DFT results

Crystal, Space group, Case, Functional, ΔV/V_0 [%]
Ta2Hf2S5Se3, P3m1, at 3 GPa, r2SCAN+D3(BJ), -6.329
trilayer nickelate Ni3La4O8, -, at 2 GPa, r2SCAN, -1.307
Hf3SSeTe4, P3m1, at 8 GPa, r2SCAN+D3(BJ), -15.52
FeCoPd6, P4/mmm, at 2.5 GPa, PBEsol, -1.192
Sn7Si2C3, P3m1, at 2 GPa, r2SCAN, -3.744
RuCaC, P4/nmm, at 1.5 GPa, r2SCAN, -2.627
Mo2TiS8, P-3m1, at 1 GPa, r2SCAN+D3(BJ), -3.922
Ga2CuPd4Mn, P4/mmm, at 6 GPa, PBEsol, -3.163